Relaxed structures from a DFT study of a Si vacancy near the interface of SiO2 on 4H-SiC(1-100)

They can include metastable forms and reference structures, such as a clean host or a free molecule. Learned potentials proposed many of the starting structures, and made any amorphous part.

A periodic cell (C80H4O69Si111, charge +1, net moment 1 μB), relaxed in r2SCAN:
264
Lattice="12.3112 0 0 0 10.0772 0 -0.1149 0.7693 25.09" pbc="T T T"
C 4.604 7.205 0.149
Si 7.622 5.177 0.183
Si 4.528 5.292 0.172
C 7.76 7.082 0.197
C 1.487 7.195 0.232
H 3.035 10.047 0.173
Si 1.478 5.304 0.311
Si 10.744 5.156 0.352
C 10.74 7.048 0.369
Si 6.161 7.787 1.046
Si 6.094 2.708 1.14
Si 3.027 2.798 1.127
C 6.074 4.591 1.056
C 9.147 4.555 1.137
Si 3.054 7.778 1.12
Si 9.181 2.712 1.231
Si 12.293 2.664 1.161
C 12.297 4.55 1.178
C 3.034 4.691 1.187
Si 9.21 7.773 1.192
Si 12.279 7.774 1.177
C 3.042 9.647 1.197
C 6.166 9.67 1.16
C 9.189 9.668 1.181
C 12.232 9.652 1.194
Si 1.497 0.21 2.038
Si 4.592 0.22 2.019
C 1.527 2.103 2.037
C 4.551 2.119 2.013
Si 7.662 0.205 2.089
Si 10.72 0.2 2.094
C 7.63 2.102 2.078
C 10.74 2.095 2.078
Si 6.106 5.235 2.875
Si 9.171 5.228 2.92
Si 12.275 5.217 2.947
Si 3.042 5.269 2.946
C 6.145 7.134 2.852
C 9.201 7.124 2.948
C 12.279 7.118 2.942
C 3.05 7.157 2.915
Si 1.512 2.723 3.818
Si 4.57 2.729 3.803
Si 7.645 2.723 3.837
Si 10.736 2.718 3.837
C 1.505 4.613 3.841
C 4.583 4.62 3.813
C 7.633 4.611 3.819
C 10.717 4.606 3.823
Si 10.74 7.748 3.832
Si 1.507 7.766 3.814
Si 4.599 7.772 3.775
Si 7.658 7.753 3.807
C 1.498 9.654 3.822
C 4.593 9.66 3.806
C 7.663 9.641 3.852
C 10.73 9.636 3.857
Si 3.046 0.206 4.695
Si 6.119 0.208 4.71
Si 9.197 0.196 4.735
Si 12.276 0.2 4.717
C 3.045 2.101 4.711
C 6.107 2.103 4.711
C 9.194 2.095 4.729
C 12.278 2.097 4.714
Si 1.492 5.246 5.606
Si 4.578 5.249 5.585
Si 7.638 5.245 5.601
Si 10.722 5.24 5.597
C 1.5 7.141 5.601
C 4.59 7.145 5.57
C 7.657 7.136 5.593
C 10.733 7.13 5.613
Si 3.041 2.727 6.481
Si 6.117 2.726 6.479
Si 9.201 2.715 6.501
Si 12.271 2.721 6.481
C 3.04 4.615 6.488
C 6.096 4.614 6.509
C 9.183 4.607 6.5
C 12.254 4.611 6.495
Si 3.046 7.772 6.463
Si 6.124 7.768 6.464
Si 9.195 7.758 6.49
Si 12.27 7.759 6.495
C 9.204 9.644 6.514
C 12.275 9.646 6.498
C 3.046 9.661 6.481
C 6.122 9.656 6.49
C 1.493 2.099 7.361
C 4.591 2.124 7.377
C 7.656 2.09 7.379
C 10.747 2.097 7.401
Si 1.501 10.283 7.368
Si 4.585 10.289 7.367
Si 7.663 10.272 7.38
Si 10.747 10.275 7.395
C 3.036 7.147 8.244
C 6.134 7.142 8.241
Si 9.197 5.243 8.271
Si 12.244 5.239 8.27
Si 3.009 5.261 8.252
Si 6.08 5.264 8.278
C 9.193 7.131 8.281
C 12.259 7.131 8.286
Si 1.487 2.714 9.124
Si 7.666 2.701 9.144
Si 4.589 2.768 9.138
C 1.47 4.606 9.133
C 7.623 4.591 9.136
Si 4.597 7.735 9.115
Si 1.499 7.769 9.139
C 4.596 9.632 9.136
Si 10.757 2.712 9.184
C 10.711 4.606 9.214
Si 7.651 7.75 9.153
Si 10.723 7.754 9.186
C 7.667 9.64 9.17
C 10.757 9.639 9.18
C 1.5 9.652 9.152
C 4.531 4.706 9.274
C 3.055 2.067 9.918
C 6.124 2.136 10.048
C 9.206 2.065 10.029
Si 3.059 10.252 10.003
Si 6.118 10.273 10.029
C -0.007 2.107 10.111
Si -0.021 10.281 10.083
Si 9.22 10.256 10.052
C 4.268 5.379 10.655
Si 7.728 5.221 10.846
C 4.574 6.923 10.845
Si 1.486 5.264 10.882
C 1.501 7.147 10.918
Si 10.739 5.247 11.013
C 7.652 7.079 10.959
C 10.706 7.136 11.001
Si 3.107 2.776 11.582
C 3.191 4.714 11.575
Si 3.099 7.709 11.735
Si 9.263 2.621 11.8
Si 6.163 2.724 11.839
C 9.136 4.502 11.815
Si 6.11 7.685 11.842
Si -0.029 7.771 11.814
C 3.097 9.585 11.776
C 6.113 9.598 11.768
C 9.233 9.648 11.84
Si 0.021 2.758 11.925
C -0.024 4.648 11.914
Si 9.179 7.779 11.894
C -0.003 9.634 11.881
C 1.68 2.105 12.631
C 4.563 2.142 12.606
C 7.689 2.017 12.681
C 10.783 2.066 12.725
Si 1.595 10.245 12.677
Si 7.654 10.228 12.666
Si 4.604 10.289 12.655
Si 10.783 10.269 12.8
O 8.77 4.84 13.201
O 3.342 7 13.208
Si 3.104 5.397 13.347
O -0.051 7.104 13.312
O 6.362 7.39 13.468
O 8.957 7.485 13.51
Si 0.138 5.506 13.595
Si 7.333 4.192 13.694
H 10.691 2.452 13.751
O 2.156 2.538 13.96
O 7.543 2.6 14.037
O 1.659 5.24 14.049
Si 3.789 2.811 14.14
H 4.615 9.869 14.071
O 4.072 4.439 14.241
O 7.586 9.631 14.18
O 1.736 9.736 14.206
Si 7.636 8.005 14.348
O 10.821 9.801 14.363
O 11.473 5.066 14.797
O 6.718 4.97 14.92
O 4.255 2.124 15.493
Si 1.775 8.996 15.647
O 2.803 7.731 15.718
O 7.659 7.75 15.941
O 0.252 8.509 15.939
Si 11.197 9.392 15.896
O 11.044 3.078 16.44
Si 11.359 4.665 16.365
Si 6.12 5.137 16.433
O 5.091 6.39 16.391
O 9.96 8.649 16.584
O 2.3 10.096 16.726
O 11.526 0.599 16.798
Si 4.002 7.506 16.806
Si 4.204 2.832 16.952
O 5.488 3.783 17.04
O 10.115 5.428 17.041
O 2.954 3.849 17.08
O 4.637 9.006 17.07
O 0.459 4.924 17.151
Si 8.52 8.324 17.245
O 7.42 5.283 17.323
Si 11.709 2.019 17.472
O 0.948 2.41 17.718
Si 3.598 10.123 17.712
Si 1.541 3.915 17.848
O 4.177 1.547 17.935
O 7.781 9.613 17.948
Si 8.829 5.52 18.029
O 3.285 7.065 18.194
O 8.725 7.13 18.356
O 11.036 2.136 18.927
O 8.938 4.347 19.155
O 3.184 9.554 19.169
O 1.829 4.325 19.379
Si 3.344 7.976 19.543
Si 8.027 10.191 19.488
O 9.602 9.778 19.599
O 7.904 1.776 19.769
O 4.826 7.752 20.134
Si 8.578 3.232 20.321
O 11.698 8.138 20.33
O 2.09 7.565 20.448
Si 11.292 2.143 20.531
O 7.019 9.305 20.457
Si 10.681 9.359 20.727
Si 1.212 4.328 20.876
O 0.213 3.064 21.009
O 11.554 10.698 21.03
O 9.916 2.764 21.11
O 0.386 5.72 21.063
Si 0.614 7.327 21.06
Si 6.114 8.06 21.06
O 6.939 6.67 21.238
O 7.799 4.175 21.429
O 2.442 4.14 21.948
O 9.68 8.976 21.93
Si 7.808 5.641 22.159
O 9.245 6.426 22.351
O 5.487 8.349 22.517
O 0.623 7.902 22.559
Si 9.376 7.897 23.061
O 2.932 8.975 23.108
Si 2.743 4.511 23.492
Si 1.4 8.8 23.634
Si 4.471 8.938 23.602
O 7.314 5.467 23.712
O 0.761 10.313 23.682
O 4.962 10.504 23.736
O 4.092 5.426 23.756
O 7.641 0.913 23.858
O 10.489 0.884 23.889
O 1.456 5.425 23.907
O 7.999 8.253 23.896
H 10.682 5.497 24.036
O 10.652 8.136 24.042
Si 11.979 1.05 24.561
Si 6.166 1.131 24.552
Si 9.065 1.221 24.599
O 2.859 3.268 24.574
O -0.096 2.669 24.772
O 5.954 2.741 24.753
O 9.073 2.842 24.82

A periodic cell (C80H4O69Si111, charge +1, net moment 1 μB), relaxed in r2SCAN:
264
Lattice="12.3112 0 0 0 10.0772 0 -0.1149 0.7693 25.09" pbc="T T T"
Si 7.634 5.17 0.193
Si 4.54 5.28 0.175
C 7.771 7.074 0.209
C 1.503 7.184 0.239
C 4.616 7.194 0.157
H 3.046 10.032 0.175
Si 1.493 5.294 0.315
Si 10.765 5.146 0.353
C 10.755 7.038 0.37
Si 6.107 2.695 1.139
Si 3.039 2.786 1.124
C 9.168 4.544 1.134
C 6.086 4.579 1.061
Si 3.068 7.765 1.128
Si 6.173 7.776 1.053
Si -0.001 2.654 1.161
Si 9.198 2.7 1.226
C 0.006 4.539 1.184
C 3.047 4.679 1.192
Si 9.227 7.762 1.195
Si 12.295 7.762 1.18
C 3.055 9.633 1.2
C 12.248 9.641 1.193
C 6.178 9.659 1.16
C 9.205 9.657 1.178
Si 1.511 0.198 2.041
Si 4.604 0.207 2.019
C 1.542 2.091 2.039
C 4.562 2.106 2.01
Si 7.677 0.193 2.084
Si 10.737 0.189 2.091
C 7.646 2.089 2.069
C 10.757 2.083 2.074
Si 6.121 5.22 2.879
Si 9.197 5.215 2.918
C -0.01 7.104 2.945
C 3.066 7.141 2.921
C 6.159 7.12 2.857
C 9.223 7.11 2.949
Si -0.009 5.204 2.956
Si 3.058 5.254 2.954
Si 1.526 2.71 3.822
Si 4.581 2.714 3.8
Si 7.664 2.708 3.826
Si 10.756 2.705 3.832
C 4.595 4.604 3.82
C 7.657 4.596 3.805
C 10.749 4.592 3.826
Si 1.527 7.749 3.823
Si 7.678 7.738 3.803
Si 10.763 7.733 3.831
Si 4.614 7.756 3.78
C 1.513 9.638 3.826
C 4.605 9.644 3.806
C 7.68 9.626 3.844
C 1.531 4.599 3.866
C 10.749 9.622 3.852
Si -0.021 0.185 4.718
Si 3.059 0.189 4.697
Si 6.135 0.191 4.699
Si 9.216 0.183 4.725
C -0.019 2.083 4.718
C 3.056 2.086 4.715
C 6.122 2.084 4.693
C 9.214 2.08 4.715
Si 1.529 5.228 5.645
Si 4.599 5.23 5.596
Si 7.674 5.228 5.582
Si 10.76 5.225 5.603
C 1.525 7.122 5.615
C 4.607 7.127 5.576
C 7.681 7.12 5.584
C 10.761 7.114 5.608
Si -0.029 2.705 6.487
Si 3.051 2.711 6.484
Si 6.136 2.707 6.455
Si 9.221 2.705 6.482
C -0.017 4.594 6.535
C 6.129 4.592 6.472
C 9.224 4.593 6.476
Si -0.022 7.737 6.499
Si 3.07 7.743 6.482
Si 6.147 7.75 6.457
Si 9.221 7.743 6.48
C -0.024 9.626 6.499
C 3.057 9.636 6.485
C 6.139 9.639 6.476
C 9.223 9.63 6.498
C 3.078 4.6 6.558
C 4.598 2.101 7.348
C 7.677 2.077 7.344
C 1.498 2.078 7.368
C 10.756 2.085 7.403
Si 1.509 10.258 7.368
Si 4.601 10.263 7.351
Si 7.683 10.264 7.358
Si 10.756 10.263 7.39
Si 6.152 5.234 8.23
Si 9.23 5.225 8.245
C 6.17 7.116 8.224
Si -0.027 5.219 8.328
C -0.034 7.107 8.292
C 3.067 7.117 8.279
C 9.224 7.117 8.259
Si 3.088 5.234 8.365
Si 1.471 2.687 9.129
Si 4.622 2.742 9.097
Si 7.677 2.703 9.101
C 7.681 4.587 9.066
Si 1.508 7.718 9.147
Si 4.649 7.691 9.122
Si 7.692 7.751 9.135
C 4.611 9.582 9.115
C 7.69 9.632 9.134
Si 10.747 2.708 9.189
C 10.733 4.598 9.227
Si 10.733 7.742 9.181
C 1.494 9.61 9.154
C 10.756 9.632 9.175
C 1.533 4.568 9.256
C 4.669 4.673 9.334
C 3.053 2.012 9.859
C 6.114 2.047 9.925
C 9.193 2.082 10.031
Si 3.069 10.155 9.968
Si 6.136 10.245 9.973
Si 9.218 10.275 10.044
C -0.019 2.084 10.126
Si -0.031 10.255 10.083
Si 7.644 5.243 10.784
C 4.991 5.34 10.759
C 4.737 6.9 10.886
C 1.509 7.094 10.928
C 7.7 7.128 10.917
Si 10.674 5.252 11.027
C 10.704 7.143 10.994
Si 1.452 5.198 11.064
Si 3 2.383 11.568
Si 6.027 2.714 11.628
C 6.088 4.615 11.659
Si 3.138 7.597 11.702
C 6.127 9.64 11.736
Si 9.172 2.694 11.805
C 9.064 4.567 11.778
Si -0.044 7.739 11.815
Si 6.192 7.752 11.813
C 3.093 9.498 11.757
C 9.203 9.701 11.834
Si 12.242 2.733 11.94
Si 9.171 7.822 11.873
C -0.039 9.601 11.879
C 12.181 4.623 11.976
C 4.492 2.067 12.531
C 7.529 2.153 12.583
Si 4.598 10.219 12.623
C 1.577 2.012 12.666
C 10.694 2.069 12.738
Si 1.556 10.125 12.669
Si 7.62 10.345 12.653
Si 10.736 10.273 12.808
O 8.556 5.001 13.11
O 3.221 6.864 13.169
Si 2.761 5.315 13.266
O 12.214 7.091 13.32
Si 6.986 4.534 13.424
O 6.395 7.495 13.447
O 8.977 7.585 13.508
Si -0.026 5.496 13.658
H 10.642 2.461 13.764
O 7.147 2.914 13.791
O 3.891 4.381 13.934
O 2.104 2.397 13.967
Si 3.735 2.758 14.055
H 4.615 9.848 14.052
O 1.466 5.186 14.215
O 1.732 9.655 14.194
O 7.585 9.747 14.17
Si 7.656 8.116 14.329
O 10.809 9.794 14.371
O 6.402 5.135 14.765
O 11.283 5.139 14.858
O 4.286 2.211 15.431
O 2.814 7.726 15.726
Si 1.764 8.971 15.665
O 7.636 7.847 15.916
Si 11.18 9.395 15.911
O 0.236 8.508 15.964
Si 11.339 4.705 16.424
Si 6.126 5.183 16.355
O 11.024 3.117 16.465
O 5.121 6.442 16.526
O 9.949 8.662 16.631
O 2.29 10.104 16.709
O 11.521 0.625 16.775
Si 3.999 7.542 16.841
Si 4.23 2.89 16.905
O 5.514 3.838 17.019
O 2.969 3.89 17.038
O 7.572 5.231 17.008
O 0.489 4.945 17.112
O 4.63 9.048 17.071
O 10.21 5.492 17.239
Si 8.477 8.359 17.247
Si 11.715 2.039 17.461
O 0.96 2.43 17.676
Si 3.591 10.169 17.696
Si 1.558 3.934 17.817
O 4.179 1.594 17.872
Si 8.786 5.529 18
O 7.76 9.652 17.962
O 3.236 7.142 18.216
O 8.573 7.128 18.333
O 11.057 2.144 18.921
O 8.766 4.362 19.134
O 3.193 9.632 19.171
O 1.841 4.321 19.357
Si 8.011 10.204 19.506
Si 3.331 8.053 19.559
O 9.587 9.792 19.612
O 7.873 1.781 19.798
O 4.812 7.798 20.141
Si 8.527 3.249 20.324
O 11.691 8.173 20.351
Si 11.284 2.178 20.526
O 2.082 7.658 20.472
O 7.016 9.309 20.476
Si 10.667 9.388 20.746
Si 1.225 4.345 20.857
O 0.208 3.096 21.002
O 0.416 5.748 21.028
O 11.522 0.661 21.05
O 9.905 2.825 21.067
Si 0.612 7.359 21.067
Si 6.109 8.064 21.068
O 6.924 6.666 21.234
O 7.772 4.171 21.462
O 2.449 4.152 21.936
O 9.668 8.988 21.945
Si 7.793 5.647 22.167
O 9.233 6.431 22.349
O 5.495 8.334 22.533
O 0.618 7.89 22.581
Si 9.374 7.897 23.067
O 2.941 8.961 23.113
Si 2.752 4.508 23.487
Si 1.411 8.789 23.643
Si 4.479 8.928 23.613
O 7.309 5.476 23.721
O 0.777 10.305 23.684
O 4.971 10.494 23.739
O 4.102 5.419 23.757
O 7.654 0.905 23.858
O 10.504 0.876 23.889
O 1.466 5.42 23.907
O 8 8.249 23.908
H 10.71 5.49 24.035
O 10.654 8.129 24.044
Si 11.994 1.041 24.562
Si 6.177 1.12 24.552
Si 9.079 1.21 24.597
O 2.867 3.263 24.568
O -0.078 2.66 24.771
O 5.964 2.73 24.751
O 9.089 2.832 24.815

A periodic cell (C80H4O69Si111, charge +2), relaxed in r2SCAN:
264
Lattice="12.3112 0 0 0 10.0772 0 -0.1149 0.7693 25.09" pbc="T T T"
C 4.604 7.205 0.15
Si 7.622 5.177 0.182
Si 4.528 5.292 0.172
C 7.76 7.083 0.197
C 1.487 7.194 0.233
H 3.035 10.046 0.172
Si 1.478 5.304 0.311
Si 10.745 5.155 0.353
C 10.74 7.047 0.37
Si 6.161 7.788 1.042
Si 6.094 2.708 1.139
Si 3.027 2.798 1.126
C 6.074 4.592 1.06
C 9.147 4.555 1.141
Si 3.054 7.778 1.116
Si 9.181 2.711 1.23
Si 12.293 2.664 1.159
C 12.298 4.55 1.182
C 3.034 4.691 1.191
Si 9.21 7.773 1.19
Si 12.279 7.773 1.174
C 3.042 9.647 1.197
C 6.165 9.671 1.16
C 9.189 9.668 1.18
C 12.232 9.652 1.193
Si 1.496 0.21 2.033
Si 4.592 0.22 2.015
C 1.527 2.103 2.039
C 4.551 2.119 2.016
Si 7.661 0.205 2.085
Si 10.719 0.2 2.09
C 7.629 2.102 2.08
C 10.74 2.094 2.079
Si 6.106 5.235 2.873
Si 9.171 5.228 2.919
Si 12.275 5.217 2.947
Si 3.043 5.269 2.945
C 6.144 7.134 2.853
C 9.201 7.124 2.949
C 12.278 7.117 2.943
C 3.049 7.157 2.917
Si 1.51 2.721 3.815
Si 4.57 2.729 3.8
Si 7.645 2.722 3.834
Si 10.736 2.717 3.833
C 1.508 4.611 3.848
C 4.583 4.619 3.819
C 7.632 4.61 3.824
C 10.717 4.605 3.827
Si 10.739 7.747 3.829
Si 1.506 7.765 3.808
Si 4.6 7.772 3.768
Si 7.658 7.752 3.802
C 1.497 9.653 3.823
C 4.593 9.66 3.807
C 7.662 9.64 3.852
C 10.729 9.635 3.857
Si 3.045 0.205 4.688
Si 6.119 0.208 4.704
Si 9.197 0.195 4.731
Si 12.274 0.199 4.712
C 3.045 2.101 4.713
C 6.106 2.103 4.714
C 9.194 2.093 4.731
C 12.277 2.096 4.715
Si 1.489 5.247 5.606
Si 7.64 5.244 5.601
Si 10.72 5.239 5.595
Si 4.584 5.25 5.584
C 1.498 7.139 5.602
C 4.59 7.145 5.572
C 7.658 7.134 5.594
C 10.732 7.128 5.615
Si 3.038 2.718 6.477
Si 6.118 2.723 6.477
Si 9.201 2.712 6.496
Si 12.268 2.718 6.476
C 3.049 4.61 6.503
C 6.094 4.613 6.523
C 9.182 4.604 6.507
C 12.255 4.609 6.5
Si 3.044 7.773 6.451
Si 6.126 7.77 6.454
Si 9.195 7.756 6.488
Si 12.267 7.758 6.491
C 9.203 9.641 6.514
C 12.273 9.643 6.498
C 3.044 9.659 6.481
C 6.121 9.655 6.489
C 1.489 2.096 7.361
C 4.587 2.122 7.378
C 7.656 2.087 7.378
C 10.746 2.095 7.403
Si 1.497 10.28 7.362
Si 4.583 10.283 7.359
Si 7.664 10.269 7.375
Si 10.745 10.272 7.392
Si 2.977 5.273 8.242
C 3.031 7.145 8.242
C 6.138 7.144 8.238
Si 9.197 5.24 8.274
Si 12.235 5.238 8.266
Si 6.094 5.276 8.281
C 9.192 7.127 8.285
C 12.257 7.127 8.289
Si 1.476 2.703 9.119
Si 4.573 2.743 9.135
Si 7.668 2.695 9.135
C 1.471 4.601 9.143
Si 4.601 7.731 9.094
Si 1.491 7.772 9.136
C 4.59 9.62 9.134
Si 10.754 2.708 9.181
C 7.619 4.586 9.153
C 10.712 4.604 9.219
Si 7.655 7.746 9.154
Si 10.72 7.753 9.188
C 1.494 9.649 9.152
C 7.667 9.635 9.17
C 10.754 9.637 9.182
C 4.544 4.709 9.333
C 3.045 2.056 9.913
C 6.117 2.123 10.027
C 9.203 2.063 10.03
Si 3.052 10.24 9.997
Si 6.115 10.258 10.017
C -0.011 2.105 10.113
Si -0.027 10.278 10.085
Si 9.219 10.253 10.052
C 4.202 5.389 10.631
C 4.549 6.892 10.828
Si 7.731 5.203 10.874
Si 1.459 5.277 10.876
C 1.494 7.148 10.922
Si 10.748 5.248 11.012
C 7.644 7.071 10.964
C 10.701 7.136 11.008
Si 3.103 2.757 11.572
C 3.225 4.726 11.56
Si 3.085 7.716 11.745
Si 9.268 2.619 11.797
Si 6.158 2.695 11.802
C 9.165 4.5 11.819
Si 6.117 7.685 11.849
Si -0.04 7.776 11.823
C 3.094 9.583 11.772
C 6.104 9.593 11.761
C 9.228 9.65 11.843
Si 0.02 2.752 11.925
C -0.009 4.646 11.92
Si 9.172 7.781 11.903
C -0.006 9.636 11.884
C 1.683 2.106 12.631
C 4.562 2.147 12.593
C 7.678 2.029 12.664
C 10.782 2.066 12.731
Si 1.59 10.242 12.684
Si 7.651 10.229 12.665
Si 4.599 10.287 12.654
Si 10.78 10.268 12.81
O 8.821 4.845 13.213
O 3.355 7.018 13.214
O -0.049 7.105 13.317
Si 3.11 5.422 13.358
O 6.348 7.398 13.469
O 8.939 7.49 13.516
Si 0.14 5.509 13.608
Si 7.386 4.232 13.721
H 10.694 2.454 13.756
O 2.164 2.55 13.951
O 7.501 2.629 14.009
O 1.669 5.248 14.043
Si 3.796 2.814 14.136
H 4.612 9.882 14.073
O 4.088 4.444 14.204
O 7.57 9.642 14.178
O 1.742 9.734 14.207
Si 7.625 8.017 14.362
O 10.817 9.796 14.366
O 11.48 5.06 14.801
O 6.717 4.998 14.912
O 4.271 2.134 15.483
O 2.801 7.731 15.718
Si 1.775 8.996 15.657
O 7.647 7.761 15.949
O 0.25 8.509 15.935
Si 11.194 9.391 15.905
O 11.046 3.079 16.442
Si 11.365 4.665 16.378
Si 6.123 5.15 16.443
O 5.088 6.393 16.385
O 9.953 8.647 16.581
O 2.303 10.099 16.726
O 11.526 0.601 16.795
Si 4 7.51 16.812
Si 4.211 2.835 16.951
O 5.497 3.787 17.027
O 10.123 5.435 17.045
O 2.96 3.849 17.068
O 0.47 4.924 17.148
O 4.638 9.01 17.063
O 7.437 5.284 17.305
Si 8.517 8.331 17.258
Si 11.713 2.019 17.477
O 0.954 2.41 17.708
Si 3.602 10.124 17.715
Si 1.549 3.913 17.849
O 4.185 1.549 17.927
Si 8.837 5.522 18.036
O 7.779 9.619 17.953
O 3.287 7.069 18.197
O 8.722 7.131 18.36
O 11.043 2.137 18.929
O 8.937 4.347 19.156
O 3.191 9.556 19.17
O 1.841 4.318 19.377
Si 8.029 10.195 19.496
Si 3.347 7.978 19.55
O 9.604 9.776 19.598
O 7.907 1.778 19.773
O 4.83 7.753 20.135
Si 8.581 3.233 20.327
O 11.698 8.136 20.329
Si 11.298 2.143 20.536
O 2.091 7.571 20.45
O 7.021 9.306 20.461
Si 10.683 9.358 20.728
Si 1.219 4.325 20.875
O 0.222 3.061 21.007
O 11.555 10.697 21.031
O 9.922 2.767 21.111
O 0.393 5.717 21.055
Si 0.614 7.325 21.059
Si 6.118 8.06 21.063
O 6.944 6.67 21.24
O 7.802 4.175 21.433
O 2.447 4.14 21.948
O 9.68 8.976 21.931
Si 7.81 5.641 22.162
O 9.247 6.425 22.359
O 5.49 8.347 22.52
O 0.621 7.896 22.56
Si 9.378 7.898 23.061
O 2.931 8.971 23.107
Si 2.746 4.509 23.492
Si 1.399 8.798 23.63
Si 4.47 8.938 23.6
O 7.312 5.466 23.715
O 0.761 10.311 23.683
O 4.959 10.504 23.738
O 4.093 5.424 23.76
O 7.64 0.914 23.857
O 10.488 0.884 23.889
O 1.457 5.42 23.91
O 8.001 8.256 23.9
H 10.684 5.492 24.039
O 10.654 8.137 24.044
Si 6.164 1.132 24.548
Si 11.979 1.049 24.558
Si 9.064 1.221 24.595
O 2.861 3.267 24.577
O -0.095 2.668 24.773
O 5.953 2.741 24.754
O 9.072 2.843 24.821
